Calculated properties

[AMSET without the carriers' screening of phonons (r²SCAN's bands fitted to HSE06's, with spin-orbit coupling)] tetragonal PbLa2Te4 (space group I-42d): share of polar phonons in the pure crystal's scattering of electrons at 300 K = 99 %, ratio of the best axis's peak power factor with electrons at 300 K by AMSET to the worst axis's at that doping = 4.1, peak power factor with electrons at 300 K by AMSET along the best axis = 7.7 μW/(cm K²), conductivity with 10¹⁹ electrons per cm³ at 300 K by AMSET = 42 S/cm, mobility with 10¹⁹ electrons per cm³ at 300 K by AMSET = 26 cm²/(V s)